First-principles data

Task: estimate the r2SCAN on r2SCAN+rVV10 geometries result for an N atom (in C8H18N2Ni; bonded to 2 C and Ni; one of 2 alike) of the adsorbed product of the step Si-H* + Ni(iPr-amd)2 → Si-Ni(iPr-amd)* + HiPr-amd (iPr-amd = N,N'-diisopropylacetamidinato) on silicon (100) surface in the 2×1 reconstruction with one hydrogen atom bonded to each dimer atom (surface coverage 0.85 nm⁻²) (remark: the product may have lower forms).
Answer: ground-state partial charge on N from Bader analysis -1.26 e, q_Bader(N) with the core hole (hole charge included) -1.21 e, Bader electrons gained by the adsorbate upon core-hole creation (overestimates the charge transfer) 0.42 and CLS_max − CLS_min for N 1s over like atoms (initial state) 0.23 eV

Q: What does HSE06 give for an added N atom (bonded to 2 O at 1.33 to 1.34 Å with an angle of 108°; 1.1 Å into the amorphous In3GaZn2O8 from the interface) at N on O's site with added H (charge +5; spin moment 1 μB; 1.8 Å into the amorphous In3GaZn2O8 from the interface) in a stack of amorphous HfO2/amorphous In3GaZn2O8 heterostructure (remark: one small model of the interface; includes a wider rearrangement of the stack; atoms move off their sites)?
A: The IAO atomic charge of nitrogen in the electronic ground state is 0.10 e.

Q: What does r2SCAN+rVV10 with HSE06 band edges give for In-site Ag (AgIn) in InSb-I (μ_i = μ_i(pure element) for every species) (remark: an unsure finite-size correction; not checked against measurements)?
A: The formation energy for E_F in the middle of the band gap is 1.90 eV and the stable charge state q at midgap E_F is -1 e.

Q: What does DD-r2SCAN give for Ga-site Ag (AgGa) in CuAu-I ordered In0.5Ga0.5As (total magnetic moment 1 μB for q = -1 and 0 μB for q = -2) (remark: such values missed their lab check)?
A: The full width at half maximum of the emission band at 0 K for hole capture at charge -2 is 0.08 eV.

Task: estimate the HISS result for O-site Te (TeO) in α-Al2O3 in R-3c, #167 (total magnetic moment 1 μB for q = +5 and 0 μB for q = +4, metastable configuration at q = +4) (remark: it has rearranged away from the named sites; an unsure charge correction; such values missed their lab check).
Answer: vertical emission energy for radiative electron capture at charge state +5 5.61 eV, E_opt (vertical), electron photoionization to the conduction band from charge +4 8.38 eV, classical (Franck-Condon) emission energy for radiative hole capture at charge +4 1.07 eV and vertical photoionization energy for hole emission from charge state +5 3.83 eV

Task: estimate the r2SCAN+rVV10 result for the reaction Se-Se + HCl → Se-Cl + H-Se of one molecule with one Se-Se bond in amorphous GeSe2 (at one 2.34 Å bond picked for a low transition state and for a low product, with the attacked Se bonded to 1 Se and 1 Ge, and the leaving Se to 1 Se and 1 Ge at an angle of 101° to the bond) (remark: barely checked against measurements; a learned potential made the glass; other bonds change too; probably about 0.2 eV too low, to judge by coupled cluster on molecules; the highest of 2 saddles; the attacked bond doesn't fully break; counted from a lower form of the glass).
Answer: E_TS (vs. free gas + empty glass) 0.97 eV

Q: What does r2SCAN on HSE06 geometries give for Ga-site Mn adjacent to Ga-site Sc (MnGa–ScGa) in hexagonal GaN (charge 0, spin 2, about Cs symmetry, nucleus: N with 3 Ga at 1.95 Å and 1 Mn at 2.04 Å, 2.04 Å from the atom with the most spin)?
A: The C_Q(¹⁴N) is -1.25 MHz and the net unpaired spin inside the atomic Voronoi polyhedron is 0.082 electrons.

Q: What does r2SCAN on HSE06 geometries give for Ga-site Pt (PtGa) in ZB GaAs (charge 0, spin 3/2, about Td symmetry, nucleus: Pt with 4 As at 2.44 Å, part of the defect and with the most spin) (remark: transition-metal guests' couplings missed their lab check; the ground state is unsure; the orbital term is left out, and may be large; in a test radical the isotropic part was over 25% off the all-electron value)?
A: The anisotropic ¹⁹⁵Pt hyperfine coupling constant b (A∥ = a + 2b) is 0.00 MHz.